r2SCAN+rVV10 predicts that Cs3Y2PaS6 in C2/m has a resistivity times mean free path along worst axis of 95.0 ×10⁻¹⁶ Ω m².
r2SCAN meta-GGA gives Nb2Mn3Ni in R-3m a resistivity times mean free path along worst axis of 29.1 ×10⁻¹⁶ Ω m².
r2SCAN meta-GGA gives Sc2Ti2Sb2N in I4/mmm a resistivity times mean free path along worst axis of 43.2 ×10⁻¹⁶ Ω m².
r2SCAN meta-GGA gives YPd3Si in P4mm a resistivity times mean free path along worst axis of 13.6 ×10⁻¹⁶ Ω m².
r2SCAN meta-GGA predicts that LaNiGa6 in P4/mmm has a resistivity times mean free path along worst axis of 30.2 ×10⁻¹⁶ Ω m².
r2SCAN meta-GGA gives Mn3Au5 in P4/mmm a resistivity times mean free path along worst axis of 25.8 ×10⁻¹⁶ Ω m².
r2SCAN meta-GGA gives Ba3Ca2Ag4 in C2/m a resistivity times mean free path along worst axis of 52.4 ×10⁻¹⁶ Ω m² and a spin polarisation of current of -3 %.
r2SCAN meta-GGA predicts that YPdAs in P63/mmc has a resistivity times mean free path along worst axis of 54.6 ×10⁻¹⁶ Ω m².